Computed values

According to DD-PBE0 on HSE06 geometries, a vacancy of O next to a vacancy of Y in cubic Y2O3 [Ia-3] (charge -2, spin 1/2, on the Y site with 6 O at a mean 2.28 Å, about C1 symmetry, nucleus: Y with 5 O at 2.11 to 2.34 Å, 3.7 Å from the atom with the most spin) (remark: hardly checked against measurements for such a metal; the orbital term is left out, and may be large; the isotropic part lacks core polarization) has a ⁸⁹Y Fermi contact coupling a$_{iso}$ of -31.4 MHz and a ⁸⁹Y uniaxial hyperfine constant (A∥ − a$_{iso}$)/2 of -3.73 MHz.